Relaxed structures from a DFT study of a free-standing 0.73 nm thick (100) film of PtAl (P213); 6 atomic layers, both faces Al/Pt-terminated and cut 0.92 Å above the next Al/Pt layer, with 4.2 F atoms/nm² adsorbed in an ordered layer on the top face

They can include metastable forms, forms that only their symmetry keeps from distorting, and reference structures, such as a clean host or a free molecule. Many lattices were held, and may come from another functional.

A film (6 Al, 1 F and 6 Pt atoms), relaxed in PBEsol:
13
Lattice="4.8774 0 0 0 4.8774 0 0 0 20.8" pbc="T T F"
Al 0.902 1.743 7.489
Pt 1.802 4.125 7.526
Al 4.255 4.125 8.171
Pt 3.333 1.685 8.292
Pt 0.791 0.809 9.859
Al 1.793 3.206 9.874
Al 3.236 0.761 10.638
Pt 4.263 3.258 10.643
Pt 1.688 4.171 12.255
Pt 3.313 1.79 12.843
Al 4.143 4.283 12.974
Al 0.911 1.76 13.43
F 0.823 1.839 15.104

A film (6 Al, 1 F and 6 Pt atoms), relaxed in PBEsol:
13
Lattice="4.8774 0 0 0 4.8774 0 0 0 20.8" pbc="T T F"
Al 0.669 1.71 7.511
Pt 1.552 4.094 7.562
Al 4 4.05 8.219
Pt 3.101 1.618 8.348
Pt 0.582 0.736 9.885
Al 1.578 3.141 9.879
Al 3.039 0.686 10.721
Pt 4.034 3.194 10.733
Pt 1.501 4.058 12.222
Al 0.566 1.591 12.38
Pt 2.996 1.667 12.936
Al 3.891 4.187 13.311
F 4.15 3.634 14.877

A film (6 Al, 1 F and 6 Pt atoms), relaxed in PBEsol:
13
Lattice="4.8774 0 0 0 4.8774 0 0 0 20.8" pbc="T T F"
Al 0.924 1.859 7.495
Pt 1.807 4.244 7.546
Al 4.255 4.201 8.203
Pt 3.356 1.768 8.332
Pt 0.834 0.888 9.872
Al 1.83 3.293 9.864
Al 3.29 0.837 10.706
Pt 4.286 3.346 10.715
Pt 1.747 4.214 12.207
Al 0.809 1.746 12.367
Pt 3.24 1.825 12.919
Al 4.129 4.34 13.303
F 4.404 3.839 14.883

A film (6 Al, 1 F and 6 Pt atoms), relaxed in r2SCAN:
13
Lattice="4.8774 0 0 0 4.8774 0 0 0 20.8" pbc="T T F"
Al 0.916 1.851 7.495
Pt 1.794 4.23 7.521
Al 4.25 4.204 8.203
Pt 3.355 1.765 8.321
Pt 0.845 0.903 9.876
Al 1.826 3.312 9.853
Al 3.291 0.851 10.716
Pt 4.273 3.358 10.707
Pt 1.746 4.202 12.219
Al 0.819 1.744 12.357
Pt 3.256 1.809 12.943
Al 4.149 4.335 13.312
F 4.39 3.836 14.889
